Calculated properties

Formula  Space group  Method  Volume [Å³ per atom]
PrNi₂Cu₄Tl₆  #35  PBE  19